* the gas-phase abstraction RuH2(PF3)4 + NH2 → RuH(PF3)4 + NH3: PBE0-D3(BJ)//ωB97X-D3(BJ) (remark: the same calculation in ωB97M-V missed its lab check on transition metals' reaction enthalpies) reaction enthalpy at 298 K -128.3 kJ/mol
* B at the Σ11 (332) symmetric tilt grain boundary about [1-10] in bcc W, solute on the W site 0.6 Å away from the interface plane, boundary area of 0.94 nm² per solute atom: DFT-r2SCAN (remark: this method missed its lab check) segregation energy from an interstitial site in bulk W (negative if bound) -1.94 eV